First-principles data

With PBEsol on HSE06 geometries, we obtain for substitutional Cr on the Si site (CrSi) in β-trisilicon tetranitride (charge 0, spin 1, about Cs symmetry, nucleus: Cr with 4 N at 1.79 to 1.84 Å, part of the defect and with the most spin) (remark: transition-metal guests' couplings missed their lab check; the orbital term is left out, and may be large) a ⁵³Cr isotropic hyperfine parameter a of 20.3 MHz and an axial part (A∥ − A_iso)/2 of the ⁵³Cr hyperfine tensor of 5.39 MHz.